Formula	Symmetry	Case	Method	Mean distance to the closest neighbouring atom [angstrom]	Slab thickness d between the centres of the outermost atoms [angstrom]	Shortest interatomic distance d_min [angstrom]
In3Se2	Fdd2	(100) surface, 12.1 Å film	GGA-PBEsol	2.730	12.31	2.636
FrGaS2	C2/c	(001) facet, 5.4 Å film	HSE06	2.531	3.574	2.092